DFT results

crystal, space group, system, theory, remark, electron affinity [eV], experimental value
Ge3 S1 Se1 Te1(112̄0) surface, "P3m1, no. 156", 5.9 Å thick, WC, -, 4.12, -
In1 N3 Sc1 Y1(110) surface, "I4mm, no. 107", 9.4 Å thick, GGA-PBEsol, -, 2.88, -
GeSiO4, Cmmm, "(010) surface, 9.2 Å film", GGA-PBEsol, -, 5.48, -
rock-salt LiCl(110) surface, -, 9.0 Å thick, HSE06 hybrid DFT, -, 1.36, -
In1 La2 O6 Sc1(010) surface, "P2₁/c, no. 14", 5.9 Å thick, r2SCAN+rVV10, -, 2.40, -
Bi1 Cl1 Se1(001) surface, "Pnma, no. 62", 7.5 Å thick, PBE+D4, -, 4.09, -
Cd1 Te3 Zn2(112̄0) surface, "P3m1, no. 156", 8.9 Å thick, GGA-PBE, -, 3.70, -
Ge1 Sb2 Te4, "R3m, no. 160", "freestanding sheet, 1L", DFT-LDA, doubtful, 4.48, -
Hf2 S6 Ti1, "C2/m, no. 12", "freestanding sheet, 1L", r2SCAN+D3(BJ), -, 5.60, -
As1 Ga1 In1 P1(112̄0) surface, "P3m1, no. 156", 6.2 Å thick, r2SCAN+D3(BJ), -, 4.31, -
GaAl2As2Sb, Cm, "(010) surface, 4.2 Å film", GGA-PBE, -, 3.62, -
Br5 Mg4 P1(101̄0) surface, "P6̄2m, no. 189", 20.4 Å thick, revPBE+D3(BJ), -, 3.42, -
ilmenite CdSnO₃(0001) surface, "R3̄, no. 148", 20.0 Å thick, DFT-LDA, -, 5.40, -
MgZnSe2, P3m1, "(11-20) surface, 8.2 Å film", AM05, -, 3.55, -
Ga1 S1, "R3̄m, no. 166", "freestanding sheet, 2L", PBE+D3, -, 3.97, -
zinc-blende AlP, F-43m, "(110) surface, 5.8 Å film", PBE+D3(BJ), -, 5.03, -
r-BN, R3m, "sheet, 3 layers", rev-vdW-DF2, doubtful, 1.57, "BN (cubic, F-43m): electron affinity = -0.3 eV"
Bi1 Sb1 Sn1 Te4, "P2₁/m, no. 11", "freestanding sheet, 2L", DFT-LDA, -, 4.53, -
Bi1 Sb1 Te3, -, freestanding sheet, PBE+rVV10L, -, 4.32, -
Ga1 Se1, -, "neutral selenium monovacancy in a sheet, simulation box of 36 atoms", WC, -, 4.51, -
Cd1 S4 Te1 Zn4(010) surface, "R3m, no. 160", 4.0 Å thick, GGA-PBE, -, 3.40, -
In2 S3(101̄1) surface, "R3̄c, no. 167", 5.5 Å thick, PBE+D3, -, 4.65, -
Cl1 Li4 P1(112̄0) surface, "R3̄m, no. 166", 10.5 Å thick, GGA-PBE, -, 2.76, -
monoclinic NaOH(010) surface, "P2₁/m, no. 11", 5.1 Å thick, GGA-PBEsol, -, 1.70, -
As1 I6 Sb1, "R3, no. 146", "freestanding sheet, 1L", revPBE+D3(BJ), -, 3.84, -
B1 P1, -, "(110) surface slab, thickness ≈ 10 Å", GGA-PBE, -, 5.07, -
stishovite (SiO₂), -, "(001) surface, 4.0 Å thick", GGA-PBEsol, -, 5.10, SiO2 (phase not stated): electron affinity = 0.9 eV
Al2 P1 Sb1(112̄0) surface, "R3m, no. 160", 10.3 Å thick, DFT-LDA, -, 4.79, -
CdTe, -, "(10-10) film, about 12 Å thick, with Se for the outermost Te", HSE06@PBE, -, 4.06, -
1T-SnSe₂, -, "freestanding sheet, 1L", PBE+D3(BJ), -, 5.18, SnSe2 (P-3m1): electron affinity = 5.18 eV (n-type)
zinc-blende MgSe, F-43m, "(110) surface, 8.4 Å film", r2SCAN meta-GGA, -, 3.10, -
As2 In3 P1(100) surface, "Imm2, no. 44", 6.4 Å thick, HSE06 hybrid DFT, -, 4.31, -